Computed values

BaPb3SbSe2Br [Immm]
functional: r2SCAN+rVV10
remark: doubtful: it includes the strain energy of another functional's geometry
mixing enthalpy with respect to I4/mmm Ba4SbSe2Br and I4/mmm Pb4SbSe2Br: 15.61 meV per atom

Ba3PbSbSe2Br [Immm]
functional: GGA-PBEsol
remark: doubtful: the cell and its end members may not have kept one structure
mixing enthalpy with respect to I4/mmm Ba4SbSe2Br and I4/mmm Pb4SbSe2Br: 8.471 meV per atom